Computed values

According to PBEsol, ZrGeSi2O8 [C2] (remark: doubtful) has a CBM effective mass of 0.68 mₑ.